DFT results

Calculations on Y in place of Hf at the 180° domain wall on (100) in polar orthorhombic (Pca21) HfO2 (with the tetragonal pattern kept and the polar layers in register, charge -1, defect at (0, 0, 0) of the non-polar parent's cell, one defect per 51 Å² of wall) with HSE06 on r2SCAN+rVV10 geometries (remark: not checked against measurements; uncorrected for its images' field, which can attract the wall) yield a defect energy offset between the two domains, magnitude of 0.003 eV.
Calculations on 180° domain wall on (010) in ferroelectric orthorhombic Pca2_1 Hf0.5Zr0.5O2 with Al substituted for Hf at the wall (with the tetragonal pattern kept and the polar layers in register, cations ordered in planes that alternate along c, at +1% biaxial strain across the polar axis, charge -1, defect at (0, 0, 0) of the non-polar parent's cell, one defect per 53 Å² of wall) with LDA on r2SCAN+rVV10 geometries (remark: not checked against measurements; uncorrected for its images' field, which can attract the wall) yield a defect energy offset between the two domains, magnitude of 0.001 eV.
With r2SCAN on r2SCAN+rVV10 geometries, we obtain for La in place of Hf paired with a vacancy of O at the 180° domain wall on (100) in polar orthorhombic (Pca21) HfO2 (with the tetragonal pattern reversed and the polar layers in register, charge +1, defect at (0, 0, 0) and (0.25, -0.25, -0.25) of the non-polar parent's cell, 3-fold O site, one defect per 51 Å² of wall) (remark: not checked against measurements; uncorrected for its images' field, which can attract the wall) a defect energy offset between the two domains, magnitude of 0.225 eV.
With HSE06 on r2SCAN+rVV10 geometries, we obtain for 180° domain wall on (100) in ferroelectric orthorhombic Pca2_1 HfO2 with Al substituted for Hf at the wall (with the tetragonal pattern kept and the polar layers in register, charge -1, defect at (0.5, 0, 0.5) of the non-polar parent's cell, one defect per 51 Å² of wall) (remark: not checked against measurements; uncorrected for its images' field, which can attract the wall) a defect energy offset between the two domains, magnitude of 0.003 eV.